- Mo(110)-(2×1)-O (θ = 1/2, 3-fold hollow sites), N atom (in H3N2; bonded to H and N, and to 2 Mo of the surface) of the adsorbed product of the step N2H4 → NHNH2* + H* (N2H4 dissociates at a bond to H), at a coverage of 0.89/nm²: RPBE ΔSCF on r2SCAN+rVV10 geometries (remark: not checked against measurements; the product may have lower forms) core-level N 1s binding-energy shift (relative to N bonded to 2 H and N in gaseous N2H4, after adding the adsorbate-free surface's work function) -1.78 eV
- Co(CO)<sub>4</sub> on Co/Si-terminated CoSi(100) with 20.5 preadsorbed Co atoms/nm², periodic surface cell of 1.17 square nanometres: rev-vdW-DF2 (remark: an adsorbed state may be short-lived; it may split as it lands) net Bader charge on the adsorbate -1.54 e, work function change on adsorption 0.62 eV, highest harmonic wavenumber of the adsorbate 2038 cm-1
- (OH + H)/Si(100)-(2×1) (one pair per dimer, all OH on one side of the row), C atom (in C6H16HfN2; bonded to 2 H, N and C; one of 2 alike) of the adsorbed product of the step O-H* + O-Hf(NEtMe)3* → (O)2Hf(NEtMe)2* + HNEtMe (earlier: Hf(NEtMe)4 binds at O-H and loses NEtMe as HNEtMe), at a coverage of 0.85/nm²: r2SCAN+rVV10 (remark: the product may have lower forms) bond length C-H 1.10 Å, bond length C-N 1.45 Å, bond length C-C 1.52 Å, height above the adsorbate-free surface's top heavy atom 2.5 Å
- a-Al<sub>2</sub>O<sub>3</sub> with a surface OH coverage of 7.2 per nm², reaction [C2H5O]* + HfCl4 → Cl* + [C2H5O]HfCl3 at a full inhibitor layer of ethanol (bound by EtOH + OH* → C2H5O* + H2O; 5.4 per nm²), less one molecule per cell,, 1.11 nm² periodic slab model: rev-vdW-DF2//r2SCAN+rVV10 (remark: not checked against measurements; one patch of a glass that a learned potential made; the slab has a lower form) reaction energy (from the separated reactants to the separated products) 0.25 eV
- (101)-oriented α-cristobalite SiO<sub>2</sub> with surface concentrations of 2.4 × 10¹⁴ OSi(CH3)3/cm² and 2.4 × 10¹⁴ OH/cm², C atom (in a molecule with no bond to the surface; bonded to 3 H and C; 1.4 Å below the adsorbate-free surface's top heavy atom) of intact adsorbed acetylacetone (enol), at a coverage of 0.61/nm²: HSE06 ΔSCF on r2SCAN+rVV10 geometries (remark: not checked against measurements; one of several forms of this termination; at best metastable, as a reacted form is lower) core-level C 1s binding-energy shift (relative to C bonded to 3 H and C in gaseous Hacac, 1.50 Å from its heavy neighbour) -1.18 eV
- CHCCCHC/C49-TiSi<sub>2</sub>(021) (Si-terminated, a < c < b): rev-vdW-DF2 (remark: this method missed its lab check; the surface itself rearranges) formation energy (against CH4(g) and H2(g)) 6.28 eV
- amorphous Si<sub>3</sub>N<sub>4</sub> film surface with NH<sub>2</sub> and NH site densities of 4.3 and 4.3 nm⁻², respectively, reaction N-H* + HfCl4 → N-HfCl3* + HCl at a full inhibitor layer of benzenethiol (bound by PhSH + NH2* → C6H5S* + NH3; 3.4 per nm²), 1.16 nm² periodic slab, gas held at 10 Pa: transition-state theory on optB88-vdW//r2SCAN+rVV10 (remark: not checked against measurements; its edge-sharing tetrahedra may be unusually reactive; one patch of a glass that a learned potential made; the slab has a lower form; with estimated vibrations) Arrhenius activation energy of the reaction from the adsorbed state (250 °C) 1.65 eV, log10 of the rate constant of the reaction from the adsorbed state in s⁻¹ (250 °C) -5.1, log10 of the reverse rate constant in s⁻¹ (250 °C) 12.1, log10 of the reaction probability per collision (250 °C) -17.0
- gaseous OsO⁺, sextet, cation of: osmium monoxide: ωB97M-V//ωB97X-D3(BJ) (remark: the doublet is spin-contaminated, so the true gap may differ much; a ground state's spin is unsure) electronic energy of the doublet relative to the sextet 0.08 eV
- aqueous Zr(OH)<sub>3</sub>-OZr(OH)<sub>3</sub> + OH⁻ reaction (Zr–O cleavage, ZrO<sub>2</sub> cluster model), 3 additional explicit water molecules, 1 M etchant, hydrolysis: LC-ωPBE-D3(BJ)/SMD//B3LYP-D4 (remark: this method missed its lab check; the metal has fewer neighbors than in many solids, so may react far more easily than its film; the metal may hold too few waters; ωB97M-V's barriers on metals are below measured ones; forms with a further bridge, which can be much lower, were left out) Gibbs energy barrier at 25 °C (largest rise from the reactants or any minimum reached first) 49.7 kJ/mol, log10 of the Eyring rate per bond in s⁻¹ (25 °C, 1 mol/L of etchant) 4.1
- C15 HfW2 [Fd-3m], r2SCAN structure: HSE06 hybrid DFT mean Fermi velocity 8.08 ×10⁵ m/s
- NEt3 adsorbed on bare RuO2(110), molecular adsorption, coverage 0.85 nm⁻²: vdW-DF2 shortest bond from adsorbate N to surface Ru 2.57 Å
- zinc blende gallium(III) arsenide [F-43m, #216], interstitial arsenic, charge 0, spin 1/2, about Cs symmetry, nucleus: As with 1 As at 2.38 Å and 3 Ga at 2.38 to 2.59 Å, part of the defect, 2.38 Å from the atom with the most spin: r2SCAN on HSE06 geometries (remark: the isotropic part lacks core polarization; in a test radical the isotropic part was over 25% off the all-electron value) isotropic ⁷⁵As hyperfine coupling a -17.9 MHz, axial ⁷⁵As hyperfine coupling b (A∥ = a + 2b) 87.4 MHz
- Ge (Fd-3m) with Te on 0.781% of the Ge sites (3.4×10²⁰ cm⁻³), periodic array of neutral dopants, at the undoped r2SCAN lattice, no spin-orbit coupling, conduction band edge taken at L: r2SCAN meta-GGA (remark: not checked against measurements; its carriers are neither clearly free nor bound) energy of the conduction valley at Γ relative to the band edge (undoped host) -0.062 eV, change on doping in the energy of the conduction valley at Γ relative to the band edge 0.024 eV, energy of the conduction valley at 0.81 of the way from Γ to X relative to the band edge (undoped host) 0.346 eV, change on doping in the energy of the conduction valley at 0.81 of the way from Γ to X relative to the band edge -0.051 eV
- dissociation of adsorbed SiCl<sub>2</sub>F into SiClF* and Cl* on Si-terminated NiSi<sub>2</sub>(111): rev-vdW-DF2 (remark: this method missed its lab check) activation barrier from the adsorbed reactant 0.79 eV
- SiF<sub>2</sub>I<sub>2</sub> on tetragonal MoSi<sub>2</sub>(112) with Si termination: rev-vdW-DF2 (remark: this method missed its lab check on binding energies) harmonic free energy of adsorption at 10 Pa (200 °C) 0.76 eV, harmonic free energy of adsorption at 10 Pa (300 °C) 1.02 eV, harmonic free energy of adsorption at 10 Pa (400 °C) 1.28 eV
- Si dangling bond (backed by one Ge, one O and one Si) with As in place of the Si near the interface of HfO2/SiO2 on Si0.75Ge0.25(001) strained to Si, 0.6 Å deep in Si<sub>0.75</sub>Ge<sub>0.25</sub>, from interface 1 at its top (001) face bordering SiO<sub>2</sub>: r2SCAN meta-GGA (remark: one site in one model; not checked against measurements) passivation reaction energy (negative if exothermic) exchanging atoms with grey As and Si (Fermi level at mid-gap of Si0.75Ge0.25) 0.03 eV
- gaseous ZnH(hmds), hmds: bis(trimethylsilyl)amido: PBE0-D3(BJ) Zn-H distance (centre to ligand) 1.504 Å, Zn-N distance (centre to ligand) 1.823 Å, intrinsic atomic orbital charge on the central Zn 1.18 e, Bader charge on the central Zn 0.89 e
- isolated TiO<sub>2</sub>(100) slab of 8 cation layers cleaved from bulk anatase (I41/amd), 2×1 surface unit cell, area 72 Å², HF adsorbed on both sides, 7 on each: r2SCAN+rVV10 (remark: not checked against measurements) mean cation Bader charge in cation layer 1 (counted from the surface, mean of both faces) 2.39 e, mean cation Bader charge in cation layer 2 (counted from the surface, mean of both faces) 2.36 e, mean cation Bader charge in cation layer 3 (counted from the surface, mean of both faces) 2.36 e, mean cation Bader charge in cation layer 4 (counted from the surface, mean of both faces) 2.36 e
- neutral Ni atom interacting with a neutral Y atom in vacuum, energies in the center-of-mass system, collision at zero impact parameter, lowest state found: scalar-relativistic LDA (remark: not checked against measurements) distance of closest approach (at 1000 eV) 0.595 Å, distance of closest approach (at 3000 eV) 0.415 Å
- SiH<sub>2</sub>(NH<sub>2</sub>) + H⁺ + 2e⁻ channel in the electron ionization of gas-phase SiH<sub>3</sub>(NH<sub>2</sub>): ωB97M-V//ωB97X-D3(BJ) (remark: not checked against measurements) thermochemical threshold energy at 0 K 17.32 eV
- gas-phase Br-loss channel [TiBr<sub>2</sub>]⁺ → [TiBr]⁺ + Br: ωB97M-V//ωB97X-D3(BJ) (remark: not checked against measurements) dissociation energy at 0 K 3.08 eV
- intermediate in the aqueous cleavage of the Si-O bond of Si(OH)3-OSi(OH)3 (a cluster model of SiO2) by water, no further explicit waters, etchant at 1 mol/L, associative path; at this point: adduct: B3LYP-D4/C-PCM Si-O distance (bond to the leaving group) 1.737 Å
- amorphous Ga-Zn oxide (Ga:Zn = 1:2), Ga atom (neighbours O at 1.86, 1.86, 1.87 and 1.89 Å; nearest metal Zn at 3.01 Å; 2.33 Å from the defect) at an O vacancy (charge +1; the missing O was bonded to 2 Ga and 1 Zn; nearest metals Zn at 1.8 Å, Ga at 1.9 Å, Ga at 2.3 Å, Zn at 2.8 Å and Ga at 3.4 Å): LAK on r2SCAN geometries (remark: not checked against measurements; a learned potential made the glass; it may ionize in a larger cell; the isotropic part lacks core polarization; this form is never the stable one in HSE06) isotropic ⁶⁹Ga hyperfine coupling 56.5 MHz, principal ⁶⁹Ga hyperfine value (smallest in size) 54.9 MHz, principal ⁶⁹Ga hyperfine value (middle in size) 55.4 MHz, principal ⁶⁹Ga hyperfine value (largest in size) 59.1 MHz
- monoclinic HfO<sub>2</sub> (P21/c) alloyed with Gd and Ta at 6.25% and 6.25% of the metal sites, respectively, fully relaxed Hf<sub>28</sub>Gd<sub>2</sub>Ta<sub>2</sub>O<sub>64</sub> supercell, one special quasi-random structure: r2SCAN+rVV10 density 10.068 g/cm³, effective polar phonon frequency 338 cm-1